Computed values

| compound | space group | case | method | result |
|---|---|---|---|---|
| Ti2AsF | P21/m, No. 11 | - | r2SCAN+rVV10 | density 5.42 g/cm³; energy above competing phases 87 meV/atom; cohesive energy 5.27 eV/atom; states at Fermi level 0.45 per eV per atom |
| CuBa2Se3 | Pnma, No. 62 | - | r2SCAN | formation energy -1.62 eV per atom |
| Sn2Si | P-3m1 | - | r2SCAN | density 4.91 g/cm³; energy above competing phases 212 meV/atom; cohesive energy 3.52 eV/atom; states at Fermi level 0.09 per eV per atom |
| HgTeS3 | P21/c | - | r2SCAN | net magnetic moment 0.00 μB per atom |
| Pd3Ni3Si2B | P-62m, No. 189 | - | r2SCAN | bulk modulus 221 GPa |
| Cu2NiWO5 | P4/nmm | - | r2SCAN+U | net magnetic moment 0.00 μB per atom |
| Sn2InV9 | P-3c1, No. 165 | (11-21) slab | PBEsol | surface energy 2.20 J/m² |
| ReHgO3 | P4mm, No. 99 | - | r2SCAN+rVV10 | formation energy -1.40 eV per atom |
| CoPdGa3 | P3m1 | - | r2SCAN | shear modulus 61 GPa; Young's modulus 160 GPa |
| Lu3O4 | P-1 | - | r2SCAN | calculated band gap 0.49 eV |
| NiZn3Te5 | Pbam, No. 55 | - | r2SCAN+rVV10 | density 6.30 g/cm³; energy above competing phases 61 meV/atom; cohesive energy 2.87 eV/atom; states at Fermi level 0.16 per eV per atom |
| Mg3NTe2 | R-3m, No. 166 | - | r2SCAN+rVV10 | volume 24.1 Å³ per atom |
| Hf2Si3Bi2 | Pmmn, No. 59 | NSP calculation | r2SCAN+rVV10 | formation energy -0.32 eV per atom |
| Zr3ScN5 | P21/m, No. 11 | NSP calculation | r2SCAN | volume 13.1 Å³ per atom |
| RhSbS3 | Pnma, No. 62 | - | r2SCAN | volume 20.1 Å³ per atom |
| GaFe3O6 | P3, No. 143 | - | HSE06 | calculated band gap 3.43 eV |